| compound | symmetry | theory | result |
|---|---|---|---|
| Ba6Si | No. 63 | r2SCAN meta-GGA | formation energy -0.15 eV per atom |
| ordered In0.375Al0.625As | No. 6 | a photovoltaic cell's simulation (drift-diffusion, with HSE06's gap and AMSET on r2SCAN's bands) | cell efficiency under the lamp 28.0 %; fill factor under the lamp 77 %; short-circuit current per watt under the lamp 455 mA/W; open-circuit voltage under the lamp 0.80 V |
| La4CuTi2O11 | P4/mmm | HSE06 hybrid DFT | volume 13.5 Å³ per atom |
| CoSi9 | No. 164 | r2SCAN meta-GGA | net magnetic moment 0.00 μB per atom |
| VSc2N3 | No. 71 | r2SCAN meta-GGA | formation energy -1.85 eV per atom |
| TiInN2 | No. 33 | r2SCAN meta-GGA | volume 14.2 Å³ per atom |
| Ca5Nb3O12 | P21/c | r2SCAN meta-GGA | shear modulus 70 GPa; Young's modulus 177 GPa |
| BaVSe4 | Pna21 | r2SCAN meta-GGA | density 5.33 g/cm³; energy above competing phases 3 meV/atom; cohesive energy 4.04 eV/atom |